{"compound": "LaPd2Sn2 intermetallic", "space_group": "#12", "method": "GAM", "remark": "doubtful: it relaxed to a cell whose proportions differ from the given one's by over 8%", "ΔEf [eV per atom]": -0.59}
{"compound": "SrPd2P4", "space_group": "I4/mmm", "method": "LDA", "remark": "doubtful: it includes the strain energy of another functional's geometry", "ΔEf [eV per atom]": -0.68}
{"compound": "NbPd", "space_group": "P4/mmm", "method": "mBEEF", "ΔEf [eV per atom]": -0.38}
{"compound": "Cu7Sn intermetallic", "space_group": "#225", "method": "r²SCAN", "ΔEf [eV per atom]": 0.06}
{"compound": "cesium rhodium fluoride (Cs2RhF5)", "space_group": "#123", "method": "PBEsol", "ΔEf [eV per atom]": -2.23}
{"compound": "MgTiRhGa intermetallic", "space_group": "#216", "method": "PBEsol", "ΔEf [eV per atom]": -0.52}
{"compound": "Zn3PCl3", "space_group": "#6", "method": "BEEF-vdW", "ΔEf [eV per atom]": -0.91}
{"compound": "indium gallium aluminum arsenide (In2Ga3AlAs6)", "space_group": "#115", "method": "LAK", "remark": "doubtful: it includes the strain energy of another functional's geometry", "ΔEf [eV per atom]": -0.46}